Calculated properties

interstitial H in amorphous In-Sn-O with an In/Sn atomic ratio of 5/1, realization no. 2 of the 155-atom cell, electron chemical potential at the CBM, atomic reference ½H₂ by HSE (remark: a learned potential made the glass; the activation energy is too high, to judge by measurements on In-Ga-Zn oxides) → lowest formation energy plus long-range migration barrier (charge +1) -0.42 eV
interstitial H in amorphous In-Si-O with an In/Si atomic ratio of 5/1, realization no. 1 of the 155-atom cell, electron chemical potential at the CBM, atomic reference ½H₂ by HISS (remark: a learned potential made the glass; the activation energy is too high, to judge by measurements on In-Ga-Zn oxides) → lowest formation energy plus long-range migration barrier (charge +1) 0.33 eV
interstitial hydrogen in amorphous indium aluminum zinc oxide (In:Al:Zn = 3:1:2), realization no. 2 of the 154-atom cell, electron chemical potential at the CBM, atomic reference ½H₂ by HISS (remark: a learned potential made the glass; the activation energy is too high, to judge by measurements on In-Ga-Zn oxides) → lowest formation energy plus long-range migration barrier (charge +1) 0.62 eV
interstitial H in amorphous In-Zn oxide (In:Zn = 5:1), 174-atom sample no. 5, Fermi level at the conduction band minimum, against ½H2 by DD-PBE0 (remark: a learned potential made the glass; the activation energy is too high, to judge by measurements) → lowest formation energy plus long-range migration barrier (charge +1) -0.02 eV
interstitial hydrogen in amorphous indium hafnium zinc oxide (In:Hf:Zn = 3:1:2), realization no. 6 of the 145-atom cell, electron chemical potential at the CBM, atomic reference ½H₂ by HSE (remark: a learned potential made the glass; the activation energy is too high, to judge by measurements on In-Ga-Zn oxides; corrected for the glass's own relaxation) → lowest formation energy plus long-range migration barrier (charge +1) 0.45 eV
interstitial H in amorphous Sn-Zn-O with an Sn/Zn atomic ratio of 1/2, realization no. 2 of the 154-atom cell, electron chemical potential at the CBM, atomic reference ½H₂ by r²SCAN (remark: a learned potential made the glass; the activation energy is too high, to judge by measurements on In-Ga-Zn oxides) → lowest formation energy plus long-range migration barrier (charge +1) -0.13 eV
interstitial hydrogen in amorphous indium gallium zinc oxide (In:Ga:Zn = 1:1:2), realization no. 1 of the 162-atom cell, electron chemical potential at the CBM, atomic reference ½H₂ by HSE (remark: a learned potential made the glass; the activation energy is too high, to judge by measurements) → lowest formation energy plus long-range migration barrier (charge +1) 0.25 eV
interstitial H in amorphous Sn-Zn-O with an Sn/Zn atomic ratio of 1/1, realization no. 6 of the 155-atom cell, electron chemical potential at the CBM, atomic reference ½H₂ by DD-PBE0 (remark: a learned potential made the glass; the activation energy is too high, to judge by measurements on In-Ga-Zn oxides) → lowest formation energy plus long-range migration barrier (charge +1) 0.36 eV